Simulation summary

crystal, method, remark, log10 k_fwd (s⁻¹) at 200 °C, log10 k_fwd (s⁻¹) at 300 °C, log10 k_fwd (s⁻¹) at 400 °C, log10 of the reverse reaction rate per site in s⁻¹ at unit coverages and 300 °C
CH₃N(CH₂)CH₂* dissociation to CH₃N(CH)CH₂* + H* at the (110) surface of molybdenum, harmonic transition-state theory on r2SCAN+rVV10//rev-vdW-DF2, the same calculation in rev-vdW-DF2 missed its lab check on barriers, 7.3, 8.3, 9.1, 3.6